Calculated properties

Ca<sub>7</sub>Ag<sub>24</sub>BeF<sub>48</sub> in Cm, (010) surface; r2SCAN; work function 5.85 eV
Ga<sub>4</sub>Sb<sub>3</sub>Se<sub>4</sub> in P312; HSE06; calculated least direct gap 0.75 eV; calculated band gap with spin-orbit coupling 0.63 eV
WReAlSi in P4/nmm; r2SCAN; net magnetic moment 0.00 μB per atom
Ti<sub>3</sub>BO in Pnma; r2SCAN; formation energy -1.56 eV per atom
Rb<sub>3</sub>LaIrO<sub>6</sub> in C2; r2SCAN; largest atomic moment 1.17 μB; magnetisation 0.00 T; lead of parallel spins over the best other order -18 meV per magnetic atom
MgZnGaS<sub>3</sub>Cl in Pm; HSE06; calculated band gap 2.40 eV
Bi2In3O5F5 in P-1; r2SCAN; shear modulus 42 GPa; Young's modulus 111 GPa
wurtzite MgS in P63mc; r²SCAN+rVV10; bulk modulus 61 GPa [lab value: MgS (Fm-3m): bulk modulus = 78.9 GPa]
Fe2P-type Pd<sub>2</sub>Ge, (11-21) surface, slab: large; BEEF-vdW, on RPBE's structures; adsorption energy of H by BEEF-vdW -0.22 eV; adsorption energy of S by BEEF-vdW -0.94 eV; adsorption energy of H less that of S by BEEF-vdW 0.72 eV
AsTe2 in C2; r²SCAN+D4; density 5.58 g/cm³
ScAu<sub>2</sub>Ga in P6<sub>3</sub>/mmc; r2SCAN; volume 18.4 Å³ per atom
Zn<sub>6</sub>Sc<sub>5</sub>N<sub>9</sub> in R-3m; r2SCAN; volume 11.5 Å³ per atom
Ba<sub>5</sub>Zr<sub>4</sub>O<sub>12</sub> in I4/mmm; PBEsol; formation energy -3.17 eV per atom
ordered Mg<sub>0.5</sub>Cd<sub>0.25</sub>Zn<sub>0.25</sub>Te in I-4; derived from a search for surface states (r²SCAN) (remark: may differ on a face or cut of like energy); share of the crystal's semilocal gap that the face keeps 99 %
Be<sub>2</sub>PoTe in Pmc2<sub>1</sub>; r²SCAN+rVV10; bulk modulus 56 GPa
K6TeS2 in Immm, (101) surface; r2SCAN; semilocal ionisation energy 3.43 eV; semilocal electron affinity 0.90 eV
HgHf2Zr2N3 in P63/mmc; r2SCAN; formation energy -1.51 eV per atom
ScHf<sub>3</sub>C<sub>4</sub> in Pm-3m, oxygen dissolved at low concentration; r2SCAN; heat of solution of O on C's site -6.45 eV; heat of solution of O on C's site at saturation 0.04 eV; change of volume by one atom of O on C's site -1.6 Å³
V<sub>2</sub>B in I4/mcm; r2SCAN; formation energy -0.61 eV per atom
HfTa2N in P4/nmm, (111) surface; r2SCAN; surface energy 2.44 J/m²
Ta<sub>2</sub>PdC in P-3m1; r2SCAN; net magnetic moment 0.00 μB per atom
Zr5Ge3Te in P21/c; r2SCAN; formation energy -0.93 eV per atom
Nb<sub>6</sub>SiS<sub>14</sub> in P1; HSE06; calculated band gap 0.15 eV
La<sub>2</sub>SbS in R-3m, (10-17) surface; r²SCAN+rVV10; work function 2.95 eV